{"compound": "SrZn4Ge3", "space_group": "P4/mmm", "method": "BEEF-vdW", "remark": "doubtful: it includes the strain energy of another functional's geometry", "formation energy [eV/atom]": -0.18}
{"compound": "AgAuC2N2S2", "space_group": "Cc", "method": "AM05", "remark": "doubtful: it includes the strain energy of another functional's geometry", "formation energy [eV/atom]": 0.36}
{"compound": "HfTaGe", "space_group": "Pnma", "method": "MACE-MPA-0 (machine-learned potential)", "formation energy [eV/atom]": -0.58}
{"compound": "Na2SeS", "space_group": "P63mc", "method": "PBEsol+D3", "formation energy [eV/atom]": -0.89}